Calculated properties

| Formula | Space group | Functional | E<sub>f</sub> [eV/atom] |
|---|---|---|---|
| TaV<sub>2</sub>Se<sub>6</sub> | P-31m | r2SCAN+rVV10 | -0.90 |